Computed values

compound	symmetry	case	theory	result
AlW$_{5}$	C2/m	-	LDA	electronic DOS in a window of about ±0.2 eV centered on the Fermi energy 0.508 states/eV per atom
Mg2Y6N	Fm-3m	-2.4% biaxial strain in the (001) plane	PBEsol	electronic DOS in a window of about ±0.2 eV centered on the Fermi energy 1.216 states/eV per atom; strain energy per atom 9.623 meV per atom; average in-plane normal stress (+ tensile, − compressive) -2.485 GPa